With DFT-r2SCAN, we obtain for MnAmSe3 [Cmcm] a maximum ρλ over the transport axes of 37.3 ×10⁻¹⁶ Ω m² and a current spin polarization of 100 %.
Calculations on orthorhombic Y2Ir2Cu [Immm, no. 71] with DFT-r2SCAN yield a formation energy per atom of -0.71 eV/atom.
Calculations on tetragonal Ir2TaIn [P4/mmm, no. 123] with DFT-r2SCAN yield an absolute value of the nuclear quadrupole coupling constant of indium of 51.2 MHz and a max. NQR freq. (In) of 8.54 MHz.
Calculations on ZrNb2Te6 [C2/m] with r2SCAN+rVV10 yield an elastic stiffness constant C46 of 12.9 GPa.
Calculations on Ra2SrS3 [P-3m1] with r2SCAN+rVV10 shifted to the HSE06 gap yield a photon energy hν at the 1 per micron onset of direct absorption of 3.43 eV, a calculated absorption onset relative to the band gap of 0.17 eV, a photon energy hν at the 10 per micron onset of direct absorption of 3.75 eV, an α_direct at λ = 589 nm of 0.00 per μm and a theoretical maximum power conversion efficiency of a 0.5 μm thick solar cell from direct absorption of 1.5 %.
With DFT-r2SCAN, we obtain for hexagonal ScCo6Ge4 [P-6m2, no. 187] an average Bader charge of Sc of 1.62 e, an average Bader charge of Co of -0.12 e and an average Bader charge of Ge of -0.23 e.
Calculations on monoclinic FrK5Cl6 [C2/m, no. 12] with r2SCAN+rVV10 yield a me* of 0.44 m_0.
Calculations on Hf3Rh2Au3 [P-62m] with DFT-r2SCAN yield a n(Hf 5d) per atom summed over filled states of 2.9, a centre of gravity of the occupied Hf 5d states with respect to the Fermi energy of -3.04 eV, a n(Rh 4d) per atom summed over filled states of 8.3, a centre of gravity of the occupied Rh 4d states with respect to the Fermi energy of -3.18 eV, a n(Au 5d) per atom summed over filled states of 9.6 and a centre of gravity of the occupied Au 5d states with respect to the Fermi energy of -5.09 eV.